Within r2SCAN on r2SCAN+rVV10 geometries, a surface Si atom (bonded to O and 2 Si, and to O of the adsorbate; 1.4 Å below the adsorbate-free surface's top heavy atom) beside reacted Co(CO)3(NO) (turned into C3HCoNO4 (with H from the slab, on Si)) on Si(100)-(2×1) with one OH and one H coadsorbed on each dimer in a non-alternating arrangement along the row (coverage = 0.85/nm2) (remark: the surface is metastable, as it has a lower form; other products may be lower) is found to have a Bader charge of Si (ground state) of 1.51 e and a Bader charge of Si (with the core hole, counting its charge) of 0.84 e.